{"formula": "orthorhombic Ca2Si", "case": "-1% uniaxial strain along [010]", "xc": "DFT (r2SCAN)", "lowest Γ-point phonon frequency excluding acoustic modes (imaginary reported as negative) [cm-1]": 93.55}
{"formula": "O5 Ta2", "sg": "Cmmm", "case": "-0.8% biaxial strain in the (001) plane", "xc": "DFT (PBEsol)", "lowest Γ-point phonon frequency excluding acoustic modes (imaginary reported as negative) [cm-1]": -40.76}
{"formula": "Al2 S3", "sg": "R-3c", "xc": "PET-MAD-S 1.6 (machine-learned potential)", "lowest Γ-point phonon frequency excluding acoustic modes (imaginary reported as negative) [cm-1]": 171.4}
{"formula": "ordered Mg0.5Zn0.5Zr2O5", "sg": "Amm2", "xc": "DFT (r2SCAN)", "lowest Γ-point phonon frequency excluding acoustic modes (imaginary reported as negative) [cm-1]": 61.76}